According to rev-vdW-DF2, CH$_{2}$C(CH)NCH adspecies on the Si termination of CoSi$_{2}$(111) has a net Bader charge of the adsorbate of -1.90 e, a ΔΦ (after minus before adsorption) at one adsorbate per 1.12 nm² of -0.29 eV and an ω$_{max}$ of the adsorbate (harmonic) of 3045 cm⁻¹. According to r2SCAN+rVV10, HNEtMe adsorbed on β-Si3N4(0001) with 6.0 NH2 and 6.0 NH per nm² (coverage 0.67 per nm², intact) has a length of the shortest N-H···N H-bond, measured from the surface H atom to the acceptor of 2.10 Å. According to LDA, wurtzite Al0.75Sc0.25N with Lu on 4.17% of the cation sites (stress-free, one quasi-random Al34Sc12Lu2N48 cell, single domain) (remark: the same calculation in r2SCAN+rVV10 missed its lab check) has a d33 piezoelectric coefficient of 21.2 pm/V, a d31 piezoelectric coefficient of -7.9 pm/V, a d15 piezoelectric coefficient of -3.0 pm/V and a thin-film piezoelectric coefficient d33,f along c, substrate-clamped of 11.45 pm/V. At the PBE0-D3(BJ)//ωB97X-D3(BJ) level, the gas-phase dissociative ionization e⁻ + Ti(NMe2)(OH) → Ti(OH)⁺ + NMe2 + 2 e⁻ (remark: not checked against measurements; an electronic state is unsure) shows a reaction threshold energy from thermochemistry at 0 K of 9.93 eV. At the ωB97X-D3(BJ) level, gaseous AlCl3(AsH3) (name: (arsine)trichloroaluminium) shows an Al(center)–Cl(ligand) distance of 2.102 Å, a R_Al–As of 2.535 Å, a θ(As–Al–Cl) of 100 degrees and a ∠Cl–Al–Cl of 117 degrees. According to scalar-relativistic PBE0, an isolated pair of neutral H and Pt atoms (lowest electronic state found, head-on collision, by centre-of-mass energy) (remark: not checked against measurements; lacks spin-orbit coupling, which matters here) has a classical turning point at 1 eV of 1.086 Å, a classical turning point at 3 eV of 1.029 Å, a classical turning point at 10 eV of 0.906 Å, a classical turning point at 30 eV of 0.742 Å and a classical turning point at 100 eV of 0.544 Å. At the HSE06 level, the B interstitial (B$_{\mathrm{i}}$) in zinc-blende SiGe (an ordered alloy, charge 0, spin 1/2, about Cs symmetry, nucleus: Si with 1 B at 1.95 Å and 3 Ge at 2.38 to 2.45 Å, 3.31 Å from the atom with the most spin) (remark: this charge is never the stable one; the isotropic part lacks core polarization) shows a smallest-magnitude principal value of the ²⁹Si hyperfine tensor of -68.7 MHz, a ²⁹Si principal hyperfine coupling constant (intermediate in magnitude) of -69.5 MHz and a silicon-29 hyperfine interaction along the principal axis of strongest coupling of -75.3 MHz. According to r2SCAN+rVV10, a vacuum-separated HfO$_{2}$ (111) slab containing 4 cation planes and constructed from the non-centrosymmetric orthorhombic structure (space group Pca2_1) (polar axis c, bare) (remark: not checked against measurements; the k-mesh can miss a band edge) has an ionization potential E$_{vac}$ − E$_{VBM}$ at the positively polarized surface of 5.49 eV, an ionization energy of the negative polar surface of 7.26 eV, an E$_{ea}$ (positively polarised face) of 2.20 eV, a χ (P⁻ surface) of 3.96 eV and a calculated VBM–CBM gap (counting any surface states) of 3.29 eV. At the HSE06 on r2SCAN geometries level, an H on metal at an O vacancy holding two H (charge +2) in In-Ga-Zn oxide (amorphous, 3:1:2 metal atomic ratio) (remark: such values missed their lab check, which had only other elements; a learned potential made the glass; some sites include a lasting rearrangement of the glass) shows a site-averaged ²H NMR quadrupolar coupling magnitude C_Q (5 sites) of 0.056 MHz, a lower end of the range of ²H C_Q magnitudes at 5 sites of 0.045 MHz, a max abs(C_Q) for ²H over 5 sites of 0.070 MHz and a variability (1 SD) in the magnitude of the ²H QCC (C_Q) across 5 sites of 0.011 MHz. According to LDA, an anatase TiO$_{2}$ supercell of 8 formula units with 1 P substituting for Ti and 1 N for O (lowest arrangement found, stress-free, space group P1, the ideal anatase cell's axes a ≤ b) (remark: not checked against measurements; includes local shifts around the defects) has an average polar shift of Ti in the a direction of 0.065 Å, a b component of the average Ti polar displacement of 0.001 Å and an average polar displacement of Ti along c of 0.045 Å. According to HISS, interstitial Rh in α-Al2O3 (R-3c) (net spin 0 μB at charge +3 and 1 μB at charge +2, in a metastable form at charge +2) (remark: such barriers missed their lab check, and real ones can be far lower) has a Marcus barrier for electron capture in charge state +3 of 1.86 eV, a classical thermal barrier for hole capture from the 1D configuration-coordinate model, starting charge state +2 of 1.15 eV and a non-radiative hole-capture barrier by Marcus theory, starting from charge state +2 of 0.91 eV. According to PBEsol, randomly placed Si vacancies in Mo$_{3}$Si (trimolybdenum silicide) (Pm-3n) (3.1 per 100 lattice sites, or 12% of the Si sites) has a typical d$_{NN}$(Si–Si) of 4.16 Å, a typical interatomic distance from silicon to the closest molybdenum atom of 2.69 Å and a typical d$_{NN}$(Mo–Mo) of 2.42 Å. According to r²SCAN, an In atom (bonded to 6 O; 3.24 Å from the defect) at interstitial H (charge -1; as a hydroxyl; nearest metals Zn at 2.4 Å, Zn at 2.5 Å, Zn at 2.7 Å, In at 3.2 Å and Ga at 3.3 Å) in low-density amorphous InGaZnO$_{4}$ (5.53 g/cm³) (remark: not checked against measurements; a learned potential made the glass; it may ionize in a larger cell; metals trap two of the electrons, and in HSE06 such forms are almost never as stable as charge +1; includes a lasting rearrangement of the glass; without the cell's charged background, about 0.2 eV higher per unit of positive charge; with the core hole its sign may differ) has an initial-state ΔBE(In 1s) vs. the In mean in the defect-free film of -0.07 eV and an initial-state In 1s core-level shift (CLS) from the same atom's binding energy in the pristine structure of -0.07 eV. At the r²SCAN level, Ti at the Σ5 (001) twist grain boundary in fcc Rh (most stable site, one solute atom per 0.72 nm²) shows a shortest Ti-Rh distance from the solute of 2.60 Å, a QTAIM charge of the Ti solute of 1.56 e and a Voronoi cell volume of the Ti solute of 13.6 Å3. At the r2SCAN+rVV10 level, vacancy-compensated La-doped Hf$_{0.5}$Zr$_{0.5}$O$_{2}$ (monoclinic, P21/c) with 12.5% La on cation sites and 3.12% vacancies on O sites (stress-free, one quasi-random Hf14Zr14La4O62 cell) shows a unit-cell angle β of 98.4 degrees and a unit-cell volume per cation site of 36.02 Å3. At the r2SCAN on r2SCAN+rVV10 geometries level, a surface W atom (bonded to H and 10 W, and to C of the adsorbate; level with the adsorbate-free surface's top heavy atom; one of 3 alike) beside reacted GaMe3 (split into CH3Ga (on W) and 2 × CH3 (on W)) on adsorbate-free W(110) (coverage 0.88 per nm²) (remark: other products may be lower) shows a ground-state q$_{Bader}$(W) of 0.12 e and a W Bader charge (core-hole state, incl. hole charge) of -0.45 e. At the ωB97M-V/SMD//B3LYP-D4 with 12 explicit outer waters plus a DLPNO-CCSD(T) correction found without them level, ligand substitution in aqueous medium ([Zr(C$_{2}$H$_{3}$O$_{2}$)(OH)$_{3}$(H$_{2}$O)$_{2}$] + C$_{2}$H$_{4}$O$_{2}$ ⇄ [Zr(C$_{2}$H$_{3}$O$_{2}$)$_{2}$(OH)$_{2}$(H$_{2}$O)] + 2 H$_{2}$O) (ligand, in any protonation state: acetate) (remark: not checked against measurements, and ωB97M-V/SMD's mean absolute error on binding constants is 1.8 log units) shows a log_10 K (25 °C) of 3.7. At the transition-state theory on HSE06-D3(BJ)//r2SCAN+rVV10 with a ωB97M-V cluster correction level, the etch step (*O)2SiF2 + SF4(g) → (*O)SiF3 + *OSF3 (SF4 breaking the Si-O back bond; once the site has reacted with 1 HF) on (101)-oriented α-cristobalite SiO$_{2}$ with 4.9 single surface silanol groups per square nanometer (1.63 nm² cell) (remark: r2SCAN+rVV10 missed its lab check on barriers) shows a log base 10 of the number of barrier crossings per second per open site from the gas at 25 °C and 1 Torr of -13.3, a log base 10 of the number of barrier crossings per second per open site from the gas at 250 °C and 1 Torr of -7.7, a log base 10 of the number of barrier crossings per second per open site from the gas at 600 °C and 1 Torr of -4.6, a log10 of the rate constant in s⁻¹ for reaction from the adsorbed state at 25 °C of -8.8, a log10 of the rate constant in s⁻¹ for reaction from the adsorbed state at 250 °C of -0.4 and a log10 of the rate constant in s⁻¹ for reaction from the adsorbed state at 600 °C of 4.1. At the PBE0-D3(BJ)//ωB97X-D3(BJ) level, the gas-phase dissociative ionization e⁻ + InMe3(PMe3) → InMe3 + PMe3⁺ + 2 e⁻ (remark: not checked against measurements) shows a reaction threshold energy from thermochemistry at 0 K of 8.36 eV. According to HSE06, In$_{2}$Ba (Imma) (r2SCAN structure, axes a < b < c) has a Sharvin conductance per unit area through the (001) plane of 0.0983 ×10¹⁵ S/m², a Sharvin conductance per unit area through the (100) plane of 0.135 ×10¹⁵ S/m², a Sharvin conductance per unit area through the (010) plane of 0.0879 ×10¹⁵ S/m², a Sharvin conductance per unit area through the (110) plane of 0.128 ×10¹⁵ S/m², a Sharvin conductance per unit area through the (101) plane of 0.132 ×10¹⁵ S/m² and a Sharvin conductance per unit area through the (011) plane of 0.0990 ×10¹⁵ S/m². At the ωB97M-V//ωB97X-D3(BJ) level, gaseous ZnHF (name: fluorohydridozinc) shows a H 1s contribution to the orbital from which the electron is removed in vertical ionisation of 60 %, a Zn 4s contribution to the orbital from which the electron is removed in vertical ionisation of 19 %, a F 2p contribution to the orbital from which the electron is removed in vertical ionisation of 16 % and an RMS radius of the orbital vacated by vertical ionization of 1.5 Å. At the PBEsol level, C (carbon) (Fd-3m) (in tension along [111], other stresses relaxed) (remark: not checked against measurements) shows a critical engineering strain ε$_{c}$ at peak tensile stress of 13.8 %. According to transition-state theory on rev-vdW-DF2//r2SCAN+rVV10, the reaction O-H* + hexyne → O-(hexyne·H)* (hexyne = 3-hexyne) on amorphous Ta2O5 with 4.7 OH per nm² (1.27 nm² cell, gas at 10 Pa) (remark: this method missed its lab check on sticking probabilities; a lower path may exist; one patch of a glass that a learned potential made; the saddle may be that of another motion; the slab has a lower form) has a k$_{B}$ T² d ln k/dT for the reaction from the adsorbed state at 250 °C of 1.37 eV, a decadic logarithm of the rate coefficient in s⁻¹ for reaction out of the adsorbed state at 250 °C of -1.7, a log10 of the back-reaction rate constant in s⁻¹ at 250 °C of -7.1 and a log10 of the fraction of impinging molecules that react at 250 °C of -11.4. At the ωB97M-V//ωB97X-D3(BJ) level, gaseous TaEt (name: ethyltantalum) shows a quintet–triplet electronic energy gap (E$_{Q}$ − E$_{T}$) of 0.51 eV.